B–O scission in [BF(OH)$_2$-OH]⁻(aq) by HF(aq) (with 3 extra water molecules treated explicitly, 1 mol L⁻¹ etchant, via a dissociative pathway) was studied in PBE0-D3(BJ)/SMD//B3LYP-D4 (remark: this method missed its lab check), where its G$_{rel}$ of the reactant complex (RC) at 25 °C, with the infinitely separated reactants set to zero equals -0.8 kJ mol⁻¹, its Gibbs energy of the first transition state relative to the separated reactants (B-O breaks, 25 °C) equals 26.0 kJ/mol, its free-energy change at 25 °C from the separated reactants to the intermediate with the bond broken and the site left vacant equals -13.2 kJ mol⁻¹, its ΔG(separated reactants → transition state 2) for forming the B–F bond at 25 °C equals 25.0 kJ mol⁻¹ and its G$_{rel}$ of the product complex (25 °C, reference: infinitely separated reactants) equals -19.1 kJ mol⁻¹.
Within LAK on r2SCAN geometries, a Zn atom (bonded to 4 O; 3.43 Å from the defect) at an O vacancy (charge 0; the missing O was bonded to 3 In and 1 Zn; nearest metals Zn at 1.8 Å, In at 2.0 Å, In at 2.5 Å, In at 2.7 Å and Zn at 2.8 Å) in amorphous InZnO_x (In/Zn = 1/1) (remark: such values missed their lab check; a learned potential made the glass) is found to have a nuclear quadrupole coupling constant C_Q of ⁶⁷Zn of -28.0 MHz.
Within r2SCAN+rVV10, hexafluoroacetylacetone (enol) adsorbed on amorphous Al2O3 with 7.2 OH per nm² (adsorbed as the whole molecule, 0.90 per square nanometre) (remark: not checked against measurements; one small patch, and a learned potential made the glass; the surface is metastable, as it has a lower form) is found to have an E$_{ads}$ (negative for stable adsorption) of -1.40 eV.
Within r2SCAN+rVV10//rev-vdW-DF2, the surface reaction CH$_3$O_ads → CH$_3$_ads + O_ads on Al$_3$Sc(111), Al/Sc termination (remark: not checked against measurements) is found to have a reaction energy at infinite separation of the adsorbed species of -1.42 eV.
Within PBEsol ΔSCF on r2SCAN+rVV10 geometries, an O atom (in CO2; bonded to C, and to Si of the surface) of reacted CO2 (turned into CH2NO2 (with NH2 from the slab, on Si)) on amorphous Si$_3$N$_4$ (NH$_2$: 4.3 nm⁻², NH: 4.3 nm⁻²) (adsorbate coverage of 0.86 per nm²) (remark: its lab check passed, but had no case like this; one small patch, and a learned potential made the glass; the surface is metastable, as it has a lower form; other products may be lower) is found to have an E$_B$(O 1s) (adsorbate-free surface E$_{vac}$ = 0, calibrated to one experimental line) of 537.02 eV.
Within optB88-vdW//r2SCAN+rVV10, the reaction RuCp2 → C10H9Ru* + H* (by C-H scission; RuCp2 = bis(cyclopentadienyl)ruthenium) at a full inhibitor layer of butylphosphonic acid (bound by BuPO3H2 → PC4H10O3* + ½ H2; 5.4 per nm²) on bare Cu(111) slab (A = 1.48 nm² per cell) (remark: not checked against measurements; a surface atom is drawn up, over an unknown barrier; an inhibitor lifts off the surface, over an unknown barrier; from a constrained structure, not a true saddle; includes a rearrangement of the surface; the inhibitors move aside, over an unknown barrier) is found to have a TS energy relative to separated reactants of 3.11 eV, a transition-state energy relative to the adsorbed state of 3.69 eV and an increase in TS energy caused by the inhibitor, relative to the uninhibited surface, each at its best site of 2.71 eV.
Within rev-vdW-DF2, the surface reaction CH$_3$N(CH)CH$_2$CH$_2$N(CH$_2$)CH$_3$_ads → CH$_3$N(C)CH$_2$CH$_2$N(CH$_2$)CH$_3$_ads + H_ads on CoAl(110), Al/Co termination (remark: not checked against measurements) is found to have a reaction energy at infinite separation of the adsorbed species of -1.38 eV.
Within r²SCAN, Zn on In's site next to interstitial H in bixbyite In2O3 (Ia-3) (charge 0, C1 symmetry, local vibrational mode: the highest of 3, mainly a stretch of O-H) is found to have a fractional contribution of the defect's hydrogen atom to the kinetic energy of the mode of 0.93, a normalized kinetic energy distribution (KED) weight in the mode for a neighboring O atom 1.01 Å away from the defect's H of 0.07 and an angle between ⟨110⟩ and the displacement of the defect H atom of 10 degrees.
polar orthorhombic (Pca21) ZrO$_2$ with V on 12.5% of the cation sites and N on 6.25% of the anion sites (zero stress, single Zr$_{28}$V$_4$O$_{60}$N$_4$ SQS, single domain, axis 1 ∥ long axis, axis 3 ∥ P (fluorite reference)) was studied in GGA-PBEsol (remark: not checked against measurements; a more distorted form of the stress-free polar phase is lower), where its piezoelectric modulus d$_{33}$ equals -2.2 pm/V, its piezoelectric modulus d$_{31}$ equals -6.5 pm/V, its piezoelectric modulus d$_{32}$ equals -2.1 pm/V, its piezoelectric modulus d$_{15}$ equals -8.0 pm/V, its piezoelectric modulus d$_{24}$ equals 12.6 pm/V and its clamped-film piezoelectric coefficient d33,f along c equals -4.61 pm/V.
Within harmonic transition-state theory on r2SCAN+rVV10//rev-vdW-DF2, the reaction RuO(dmbd)* → Ru(dmbd)* + O* on Ru(10-15) (dmbd: 2,3-dimethylbutadiene) (remark: the same calculation in rev-vdW-DF2 missed its lab check on barriers; the barrier may be too low, as DFT didn't follow the whole path) is found to have a log10 of the forward rate coefficient in s⁻¹ at 200 °C of 8.0, a log10 of the forward rate coefficient in s⁻¹ at 300 °C of 8.9, a log10 of the forward rate coefficient in s⁻¹ at 400 °C of 9.6 and a log10 of the reverse rate constant in s⁻¹ at 300 °C, per site at unit coverages of 4.6.
low-density amorphous InGaZnO$_4$ (5.53 g/cm³) containing one interstitial N$_2$ molecule (average over void-adjacent sites, E$_F$ = E$_C$, referenced to gas-phase N$_2$) was studied in HSE06 (remark: a learned potential made the glass; not checked against measurements; without dispersion), where its E$_f$ (q = 0) equals 0.59 eV.
Al$_4$LuNi (Cmcm) (structure optimized with r2SCAN, axes chosen so that b > c > a) was studied in PBEsol + Boltzmann transport with a constant mean free path (remark: the same calculation in r2SCAN missed its lab check; so anisotropic that a polycrystal's value can lie far from the mean), where its ordinary Hall effect (OHE) coefficient in a weak a-axis magnetic field at 295 K (negative for electrons) equals 2.90 ×10⁻¹⁰ m³/C, its ordinary low-field Hall coefficient R$_H$ for B ∥ b at 295 K (negative for electrons) equals 2.13 ×10⁻¹⁰ m³/C, its low-field ordinary Hall coefficient R$_H$ at 295 K for B ∥ c equals 1.89 ×10⁻¹⁰ m³/C and its directional mean of the ordinary Hall coefficient for ω$_{cτ}$ ≪ 1 at 295 K (R$_H$ < 0 for electrons) equals 2.31 ×10⁻¹⁰ m³/C.
The reaction Mo(cht)(CO)3 → Mo(cht)(CO)3* (between the inhibitors; Mo(cht)(CO)3 = tricarbonyl(cycloheptatriene)molybdenum) at a full inhibitor layer of trimethoxy(propyl)silane (bound by Si(nPr)(OMe)3 → SiC5H13O2* + CH2O* + ½ H2; 2.0 per nm²) on bare Mo(110) slab (cell footprint 1.54 nm², gas pressure set to 10 Pa) was studied in transition-state theory on rev-vdW-DF2//r2SCAN+rVV10 (remark: not checked against measurements; from a constrained structure, not a true saddle; the inhibitors move aside, over an unknown barrier; the top may be a constrained point on the way into the layer; with estimated vibrations), where its log10 of the net rate per site in s⁻¹ at 150 °C, for this reaction in the absence of competing ones equals -9.2, its log10 of the net rate per site in s⁻¹ at 250 °C, for this reaction in the absence of competing ones equals -8.3 and its log10 of the net rate per site in s⁻¹ at 350 °C, for this reaction in the absence of competing ones equals -7.6.
A Zn atom (bonded to 4 O; 2.44 Å from the defect) at interstitial H (charge -1; as a hydroxyl; nearest metals Zn at 2.4 Å, Zn at 2.4 Å, Zn at 2.5 Å, Ga at 2.8 Å and In at 3.0 Å) in amorphous In-Ga-Zn-O (In:Ga:Zn = 1:1:2) was studied in r²SCAN (remark: not checked against measurements; a learned potential made the glass; it may ionize in a larger cell; metals trap two of the electrons, and in HSE06 such forms are almost never as stable as charge +1; without the cell's charged background, about 0.2 eV higher per unit of positive charge; with the core hole its sign may differ), where its initial-state contribution to the Zn 1s binding energy shift from the average over Zn atoms in the defect-free film equals -0.26 eV and its initial-state Zn 1s core-level binding energy shift relative to the same atom in the defect-free structure equals 0.08 eV.
Within r2SCAN+rVV10, interstitial As in zinc-blende InP (F-43m) (remark: the spin is unsure; a lower state may be missing; the guest may have taken a host atom's site) is found to have an unpaired-spin count for q = +2 of 1, an unpaired-spin count for q = +1 of 0.0, an unpaired-spin count for q = 0 of 1, an As local moment for q = +2 (PAW sphere) of 0.04 Bohr magnetons and an As local moment for q = 0 (PAW sphere) of 0.01 Bohr magnetons.
An In atom (neighbours O at 2.12, 2.12, 2.12, 2.22, 2.22 and 2.33 Å; nearest metal Ga at 3.03 Å; 4.39 Å from the defect) at an O vacancy (charge +1; the missing O was bonded to 2 In, 1 Ga and 1 Zn; nearest metals Ga at 1.8 Å, In at 2.2 Å, In at 2.6 Å, Zn at 2.7 Å and Ga at 3.7 Å) in amorphous In-Ga-Zn-O (In:Ga:Zn = 3:1:2) was studied in LAK on r2SCAN geometries (remark: not checked against measurements; a learned potential made the glass; it may ionize in a larger cell; the isotropic part lacks core polarization; this form is never the stable one in HSE06), where its ¹¹⁵In isotropic hyperfine coupling constant equals 118 MHz, its ¹¹⁵In hyperfine interaction along the principal axis of weakest coupling equals 116 MHz, its second-strongest principal hyperfine coupling to the indium-115 nucleus equals 117 MHz and its principal ¹¹⁵In hyperfine coupling constant of greatest magnitude equals 121 MHz.
an intermediate of the gas-phase ligand exchange TiF4 + AlH3 → TiHF3 + AlH2F (singlet, with both the old and the new bonds) was studied in ωB97X-D3(BJ), where its Ti–F distance (bond broken in the reaction) equals 2.02 Å, its Ti-F MBO (bond broken on reaction) equals 0.37, its Al–H distance (bond broken in the reaction) equals 1.74 Å, its Al-H MBO (bond broken on reaction) equals 0.41, its Ti–H distance (bond formed in the reaction) equals 1.82 Å and its MBO of the Ti–H bond that forms in the reaction equals 0.56.
a neutral Cs atom interacting with a neutral Re atom in vacuum (energetically most favorable electronic state identified) was studied in scalar-relativistic r2SCAN, where its HOMO eigenvalue at an interatomic distance of 2.6 Å equals -2.97 eV, its HOMO eigenvalue at an interatomic distance of 2.8 Å equals -2.60 eV and its HOMO eigenvalue at an interatomic distance of 3 Å equals -2.28 eV.
Within ωB97M-V//ωB97X-D3(BJ), the gas-phase dissociation In(CH2Ph)Cl2⁺ → InCl2 + CH2Ph⁺ (remark: not checked against measurements) is found to have a 0 K dissociation energy of 1.09 eV.
the first intermediate (INT1) of the Si(OH)F$_2$-OSiH$_3$ + HF$_2$⁻ reaction in water (Si–O bond cleavage, cluster model of SiO$_2$) (2 further explicit waters, etchant at 1 mol/L, associative path; at this point: adduct) was studied in B3LYP-D4/C-PCM, where its Si-O bond distance (bond to the leaving group) equals 1.655 Å.
Within HSE06 on r2SCAN geometries, an O atom (bonded to 1 In, 1 Ga and 1 Zn at 1.87 to 2.12 Å) in amorphous In-Ga-Zn-O (In:Ga:Zn = 1:3:2) (defect-free, melt-quenched sample 1) (remark: such values missed their lab check; a learned potential made the glass) is found to have a ¹⁷O NMR quadrupolar coupling parameter C_Q of 4.47 MHz.
wurtzite-structure AlN containing 12.5 at.% lithium and 12.5 at.% tantalum relative to total cations (fully relaxed Al$_{36}$Li$_6$Ta$_6$N$_{48}$ supercell, one special quasi-random structure) was studied in r2SCAN+rVV10 (remark: the gap is narrow, which makes responses unsure), where its effective polar phonon frequency normal to the c axis equals 565 1/cm and its effective polar phonon frequency along the c axis equals 406 1/cm.
Within DD-RSH-CAM, interstitial Cl in ceria (CeO2) (Fm-3m) (remark: a lower state may be missing; a further charge may be stable; this method missed its lab check) is found to have a highest stable charge state of 5 e and a q$_{min}$ (lowest stable charge state) of -1 e.
A Cl atom (bonded to Ta; Cl-Ta 2.25 Å) of intact adsorbed TaCl5 on Si(100)-(2×1), with one H on each dimer atom (coverage 0.85 per nm²) was studied in r2SCAN ΔSCF on r2SCAN+rVV10 geometries (remark: its lab check passed, but had no case like this), where its E$_B$(Cl 2p3/2) (adsorbate-free surface E$_{vac}$ = 0, calibrated to one experimental line) equals 204.57 eV.